r2SCAN predicts that a pair made of a carbon self-interstitial and the oxygen interstitial in 4H-SiC (space group P6$_3$mc) has a (+2/+1) CTL above the VBM of 0.77 eV, a (+1/0) CTL above the VBM of 1.63 eV, a (0/-1) CTL above the VBM of 2.24 eV and a (-1/-2) CTL above the VBM of 2.64 eV.
HSE06 predicts that O vacancy in HfZrO4 (space group P21) (site 2a at 0.43 0.14 0.37) (remark: further charges may be stable) has a (-1/-2) CTL above the VBM of 5.07 eV and a (-1/-2) CTL below the CBM of 0.67 eV.
r2SCAN predicts that the (010) surface of Sr2C3 (space group Fdd2) (ending in Sr over C) has a surface formation energy of 0.66 J/m2.
r2SCAN predicts that the (100) face of Nb$_2$P$_3$O$_{12}$ (space group C2/c) (O termination above PO) has a mean of the two principal surface stresses (tension positive) of 0.4 N/m.
r²SCAN with HSE06 band edges gives magnesium replacing aluminum in Al$_3$GaO$_6$ (space group P-1) (site 2i at 0.32 0.08 0.68) (remark: further charges may be stable) a zero-phonon line for electron capture in charge state 0 of 4.36 eV, a relaxation energy for electron capture in charge state 0 of 1.26 eV, an average phonon energy for electron capture in charge state 0 of 68 meV, a S (Huang–Rhys, lower bound) for e⁻ capture at q = 0 of 18.6, a classical barrier for nonradiative electron capture in the 0 charge state of 1.91 eV and an emission peak energy for radiative electron capture in charge state 0 of 3.10 eV.
r2SCAN predicts that dilute-limit S incorporation in AlFe (space group P4/mmm) (remark: it replaces Fe; with a chemical potential of -0.19 eV for the replaced atom) has a solution energy relative to the elemental solute of 1.29 eV.
r²SCAN with HSE06 band edges gives a missing nitrogen atom in ZnMg$_2$N$_2$ (space group I4/mmm) (remark: further charges may be stable) a (+2/+1) CTL above the VBM of 0.42 eV, a (+2/+1) CTL below the CBM of 0.91 eV and a (+1/0) CTL below the CBM of 0.04 eV.
PBE0 gives a vacancy of O next to a vacancy of O in monoclinic HfO2 (space group P21/c) a binding energy ((v$_{\mathrm{O}}$-v$_{\mathrm{O}}$)$^{••••}$ from v$_{\mathrm{O}}^{••}$ + v$_{\mathrm{O}}^{••}$, > 0 is attractive) of -0.88 eV, a binding energy ((v$_{\mathrm{O}}$-v$_{\mathrm{O}}$)$^{•••}$ from v$_{\mathrm{O}}^{•}$ + v$_{\mathrm{O}}^{••}$, > 0 is attractive) of -0.40 eV, a binding energy ((v$_{\mathrm{O}}$-v$_{\mathrm{O}}$)$^{••}$ from v$_{\mathrm{O}}^{•}$ + v$_{\mathrm{O}}^{•}$, > 0 is attractive) of -0.23 eV, a binding energy ((v$_{\mathrm{O}}$-v$_{\mathrm{O}}$)$^{•}$ from v$_{\mathrm{O}}^{×}$ + v$_{\mathrm{O}}^{•}$, > 0 is attractive) of 0.17 eV, a binding energy ((v$_{\mathrm{O}}$-v$_{\mathrm{O}}$)$^{×}$ from v$_{\mathrm{O}}^{×}$ + v$_{\mathrm{O}}^{×}$, > 0 is attractive) of 0.07 eV and a binding energy ((v$_{\mathrm{O}}$-v$_{\mathrm{O}}$)′ from v$_{\mathrm{O}}$′ + v$_{\mathrm{O}}^{×}$, > 0 is attractive) of 0.49 eV.
r2SCAN gives the (001) face of GaTi$_3$C (space group Cmcm) (Ti termination above C) an E$_{vac}$ − E$_F$ of 3.77 eV.
r2SCAN predicts that the (011) face of Ni$_2$SrSi (space group Pmmn) (Sr termination above Ni) has an E$_{vac}$ − E$_F$ of 3.01 eV.
r²SCAN+U predicts that the (100) face of CoFeO$_5$P (space group Pnma) (O termination above Fe, from the bulk band edges) has an EA of 5.87 eV.
HSE06 predicts that a pair made of hafnium replacing indium and a missing zinc atom in ZnGaInO$_4$ (space group P2/m) (an ordered alloy) (remark: the host may rearrange around Hf_In–v_Zn(+1)) has a total magnetisation (charge state +1) of 0 μ_B.
r²SCAN with HSE06 band edges gives the hydrogen interstitial in ZnCdSi$_2$P$_4$ (space group I-4) a (+1/-1) CTL above the VBM of 1.48 eV and a (+1/-1) CTL below the CBM of 0.65 eV.
r2SCAN predicts that the (101) face of Au$_2$Mn (space group I4/mmm) (half a layer of Au termination above Au) has an E$_{vac}$ − E$_F$ of 4.70 eV.
r2SCAN predicts that the (111) face of B2 BePd (Pd termination above Be) has an E$_{vac}$ − E$_F$ of 4.55 eV.
r2SCAN gives the (100) face of FeAg$_3$F$_8$ (space group P1) (Ag termination above F, from the bulk band edges) an ionization potential of 7.04 eV.